| Formula | System | Theory | Remark | Result |
|---|---|---|---|---|
| the gas-phase ligand exchange VCl4 + Zn(C2H5)2 → V(C2H5)Cl3 + Zn(C2H5)Cl | - | PW6B95-D3(BJ) on a saddle from the learned potential OrbMol-v2 | not checked against measurements; DFT didn't confirm this saddle | ΔEel(TS) vs. isolated reactants for the S = 1/2 path -21.0 kJ/mol |
| gas-phase abstraction step Co(TMEDA)Cl2 + Cl → Co(CH3N(CH3)CH2CHN(CH3)CH3)Cl2 + HCl | tmeda: tetramethylethylenediamine | r2SCAN-D4 on a saddle from the learned potential OrbMol-v2 | not checked against measurements; DFT didn't confirm this saddle | electronic energy of the transition state with respect to the separated reactants, triplet pathway -61.5 kJ/mol |